When Sr2CaCu3O6 (P4/mmm, no. 123) is calculated with r²SCAN+U, the states at the Fermi level is 0.25 per eV per atom.
When Ti2Zn (Cmcm, no. 63) is calculated with r2SCAN, the reflectance (450 nm) is 52 %, the reflectance (550 nm) is 56 %, the reflectance (633 nm) is 57 % and the reflectance (650 nm) is 57 %.
When Y3Pd4Al7 (C2/m) is calculated with r2SCAN, the resistivity times mean free path along worst axis is 38.3 ×10⁻¹⁶ Ω m².
We ran r2SCAN on Ca3Au4 (R-3, no. 148) and found that its field gradient Vzz (Ca) is -1.04 ×10²¹ V/m², its field gradient's asymmetry (Ca) is 0.63, its quadrupole coupling size (Ca) is 1.02 MHz and its highest NQR line (Ca) is 0.210 MHz.
When La2Ru2Ga2B (C2/m, no. 12) is calculated with r2SCAN, the field gradient Vzz (La) is 5.36 ×10²¹ V/m², the field gradient's asymmetry (La) is 0.23, the quadrupole coupling size (La) is 26.7 MHz, the highest NQR line (La) is 5.69 MHz, the field gradient Vzz (Ru) is 6.62 ×10²¹ V/m² and the field gradient's asymmetry (Ru) is 0.28.
When Na2LiTiF6 (P21/c) is calculated with r²SCAN+U, the hole mass (at 7° from c) is 40 m_e.
We ran r2SCAN on Ca3PdPt6B2 (R-3m, no. 166) and found that its interband ε2 (3 eV) is 10 and its interband ε2 (5 eV) is 5.5.
We ran HSE06 on Sr3LaAs3 (P213, no. 198) and found that its calculated band gap is 1.6 eV.